Calculated properties

SCAN+rVV10 run on WCr2 [I4/mmm, tetragonal], (001) face, 8.8 Å film finished: magnetic moment = 0.87 μB per atom
DFT (PBEsol) run on RuPtCoAl3 [P4mm, tetragonal] finished: magnetic moment = 0.04 μB per atom
r2SCAN+rVV10 run on MnZn2N3 [Cmc21, orthorhombic], (100) face, 4.7 Å film (remark: not the ground state) finished: magnetic moment = 0.33 μB per atom
HISS run on Co3PdNi2 [P4/mmm, tetragonal], (110) face, 3.5 Å film (remark: doubtful: the cells may be in different spin or electronic states, so their differences needn't come from the stated change) finished: magnetic moment = 1.48 μB per atom
DFT (r2SCAN) run on TaFeGe [P63mc, hexagonal], (11-20) face, 6.1 Å film finished: magnetic moment = 0.70 μB per atom
DFT-LDA run on ScCrAs2 [R-3m], (11-20) surface, 5.6 Å film finished: magnetic moment = 0.73 μB per atom
DFT (PBEsol) run on UCu2P2 [P-3m1, trigonal], (11-20) face, 7.7 Å film (remark: doubtful) finished: magnetic moment = 0.40 μB per atom
DFT (r2SCAN) run on Ti8Co3Ni [C2/m] finished: magnetic moment = 0.14 μB per atom
DFT (r2SCAN) run on NaNiO2 [Pmmn], (100) surface, 4.2 Å film finished: magnetic moment = 0.58 μB per atom
optPBE-vdW run on TiMnFePt [F-43m, cubic], (110) face, 6.4 Å film (remark: doubtful) finished: magnetic moment = 1.07 μB per atom
hybrid DFT (HSE06) run on Sr2IrO3, (100) surface slab, about 7 Å thick (on the ordered crystal's own axes), with Co for the outermost Ir finished: magnetic moment = 0.29 μB per atom
DFT (PBEsol) run on Co5Pt6Cu [Cmmm, orthorhombic], (010) face, 11.4 Å film finished: magnetic moment = 0.99 μB per atom
DFT (r2SCAN) run on chromium dinitride [P-6m2, hexagonal], (11-20) face, 5.4 Å film (remark: doubtful) finished: magnetic moment = 0.33 μB per atom
hybrid DFT (HSE06) run on Sc2FeCo3 [P63/mmc] finished: magnetic moment = 0.95 μB per atom
HSEsol run on RhCo2Al3 [P4/mmm], (110) surface, 4.1 Å film finished: magnetic moment = 0.56 μB per atom
hybrid DFT (HSE06) run on Co8Au [I4/mmm], (001) surface, 5.3 Å film (remark: doubtful: the cells may be in different spin or electronic states, so their differences needn't come from the stated change) finished: magnetic moment = 1.77 μB per atom
DFT (PBEsol) run on Cr3Pt3Au2 [Cmmm, orthorhombic] (remark: not the ground state) finished: magnetic moment = 1.26 μB per atom
DFT (r2SCAN) run on RuTlF6 [R-3m, rhombohedral], (11-20) face, 11.5 Å film finished: magnetic moment = 0.38 μB per atom
WC run on CoV [Pm-3m] finished: magnetic moment = 0.93 μB per atom
DFT (PBEsol) run on VWSn [I4/mmm, tetragonal], (110) face, 6.7 Å film (remark: doubtful) finished: magnetic moment = 0.24 μB per atom
r2SCAN+D4 run on CuAuO2 [P63/mmc, hexagonal], (10-10) face, 12.9 Å film finished: magnetic moment = 0.36 μB per atom
DFT (PBEsol) run on U2TlSe6 [Immm, orthorhombic] finished: magnetic moment = 0.39 μB per atom
DFT (PBEsol) run on CoPd [P-3m1, trigonal] finished: magnetic moment = 1.04 μB per atom; vs expt.: CoPd (Fm-3m): saturation moment per atom = 1.16 μB (extrapolated to 0 K and infinite field, magnetic induction)
r2SCAN+rVV10 run on MoRhCo2 [P3m1, trigonal], (11-20) face, 6.6 Å film finished: magnetic moment = 0.98 μB per atom
DFT-LDA run on IrRh2CoAl4 [R-3m], (10-10) surface, 6.0 Å film finished: magnetic moment = 0.02 μB per atom
vdW-DF-cx run on Ti3Ga, (111) film, about 9 Å thick, with Al for the outermost Ga finished: magnetic moment = 0.26 μB per atom
BEEF-vdW run on Ni2AuCu [P4mm, tetragonal], (110) face, 5.7 Å film finished: magnetic moment = 0.28 μB per atom
r2SCAN+rVV10 run on VCo3Ni3 [P63/m, hexagonal], (10-10) face, 11.4 Å film (remark: doubtful) finished: magnetic moment = 0.84 μB per atom
DFT (r2SCAN) run on MnRh6CdIn4 [Cmmm, orthorhombic] finished: magnetic moment = 0.40 μB per atom
BEEF-vdW run on U4Pd3PtAu16 [P-43m, cubic] finished: magnetic moment = 0.43 μB per atom
HISS run on CaCo4As2 [P42/mnm, tetragonal], (001) face, 9.0 Å film (remark: doubtful: the cells may be in different spin or electronic states, so their differences needn't come from the stated change) finished: magnetic moment = 1.14 μB per atom
rMS-RPBEl run on VCo2Sn3 [Cmmm, orthorhombic] finished: magnetic moment = 0.78 μB per atom